When Fe$_{2}$Co$_{2}$PdNi in P4/mmm is calculated with GGA-PBE, the net magnetic moment is 1.69 μB/atom.

We ran HSE on an isolated sheet of TiVTe$_{4}$ and found that its net magnetic moment is 0.29 μB/atom.